First-principles data

| Formula | Symmetry | System | Functional | Result |
|---|---|---|---|---|
| CuPd2F6 | P21/c | - | r2SCAN | E_f -1.55 eV per atom |
| V₃SiO₆ | I4₁/amd, no. 141 | - | r²SCAN+U | shear modulus of elasticity 72 GPa; Young's modulus 186 GPa |
| Sr5C2Te | Cm | - | r2SCAN | ρ 3.20 g/cm^3; energy relative to the most stable decomposition products 61 meV/atom; E_coh per atom 3.83 eV per atom; total density of states (TDOS) at E_F 0.30 per eV per atom |
| Fe₂CoIr₃ | Cmmm, no. 65 | - | r2SCAN | volume 13.2 Å³/atom |
| LaW₂As₅ | P4/mmm, no. 123 | - | r²SCAN+rVV10 | E_f -0.27 eV per atom |
| Ta₂Ni₄Ir₃Se | Immm, no. 71 | - | r²SCAN+rVV10 | ρ 14.41 g/cm^3; E_coh per atom 6.68 eV per atom; total density of states (TDOS) at E_F 0.346 per eV per atom |
| Lu2Bi3 | P4/nmm | - | r²SCAN+rVV10 | ρ 11.12 g/cm^3; E_coh per atom 3.98 eV per atom; total density of states (TDOS) at E_F 0.539 per eV per atom |
| Mg3Ta2N4 | Cm | - | r2SCAN | volume 11.5 Å³/atom |
| FeGa₂AlO₆ | P6̄m2, no. 187 | - | r²SCAN+U | magnetization M 0.00 Bohr magnetons per atom |
| Ac₈Ru₄O₁₉ | P4̄, no. 81 | - | PBEsol | incompressibility 112 GPa |
| Fe₂₁Ti₉O₄₀ | P1, no. 1 | - | r²SCAN+U | incompressibility 176 GPa |
| CoO₂ (cobalt dioxide) | Fd3̄m, no. 227 | - | r²SCAN+U | maximum atomic magnetic moment μ_max 1.06 μB; magnetization 0.00 T; energy of the lowest non-ferromagnetic order relative to the ferromagnetic state -20 meV per magnetic atom |
| ScTi₂C₂N(001) slab | I4/mmm, no. 139 | - | r2SCAN | surface formation energy 1.39 J m-2 |
| LiCu₅Al₆Te₁₂ | P222₁, no. 17 | - | r2SCAN | magnetization M 0.00 Bohr magnetons per atom |
| Zr₂AuIn₂ | Pmm2, no. 25 | - | r2SCAN | E_f -0.50 eV per atom |
| SiB2O5 | P3121 | no spin | r²SCAN+rVV10 | incompressibility 40 GPa |